Computed values

- NiC₂N₂SeS (Cm): PBEsol+SOC (remark: doubtful: it includes the strain energy of another functional's geometry) energy of mixing from NiC2N2S2 and NiC2N2Se2 in the C2/m structure 2.214 meV/atom